DFT results

Compound & Space group & Case & Theory & Density of states within about 0.2 eV of the Fermi level [states/eV per atom] \\
\hline
SrRhAs & P2$_{1}$3 & (001) slab, 9.7 Å slab & mBEEF & 0.472 \\